Simulation summary

Task: estimate the r2SCAN+rVV10 result for Pnma Rb2ZnCl4(001) on P-3m1 SrMg2N2(10-11).
Answer: ideal work of separation 0.31 J/m^2, shortest nearest-neighbour distance across the interface 2.68 Å and interface dipole -0.67 eV

Q: What does r2SCAN+rVV10 give for ZnSiAs2(110) on top of Sb2S3(100)?
A: The ideal work of separation is 0.40 J/m^2, the shortest nearest-neighbour distance across the interface is 2.17 Å and the interface dipole is 0.43 eV.

Task: estimate the r2SCAN+rVV10 result for P42/mnm GeO2(110) on Fm-3m Cs2GeF6(110).
Answer: ideal work of separation 0.60 J/m^2, shortest nearest-neighbour distance across the interface 2.03 Å and interface dipole 2.91 eV

Q: What does r2SCAN+rVV10 give for Ba(110) in contact with TeO2(100) (remark: the interface didn't stay intact; this method failed its lab check)?
A: The ideal work of separation is 6.15 J/m^2, the W_adh (upper limit 2 × metal surface energy) is 0.80 J/m^2 and the contact angle is 0 degrees.